DFT results

1. Ti4AgAl3 [I4/mmm, #139]: r²SCAN enthalpy of formation -0.33 eV atom⁻¹
2. MgHg2SeTe2 [P3m1, #156], at the lattice parameters of CdHg2SeTe2: GGA-PBEsol calculated band gap Eg 0.00 eV
3. TaMoCo2 [Cmmm, #65]: r²SCAN a 5.364 angstrom, unit-cell parameter b 7.280 angstrom, cell parameter along the c axis 2.712 angstrom, D_calc 12.38 g cm⁻³, nearest-neighbor distance averaged over all atoms 2.636 angstrom
4. PtAlF6 [C2/m, #12]: DFT-LDA (remark: doubtful: it includes the strain energy of another functional's geometry) enthalpy of formation -2.39 eV atom⁻¹